First-principles data

| formula | symmetry | method | remark | energy of mixing from GeS2 and GeO2 in the P63mc structure [meV/atom] |
|---|---|---|---|---|
| monoclinic Ge4S7O | Cm | HSE | doubtful: it includes the strain energy of another functional's geometry | 74.51 |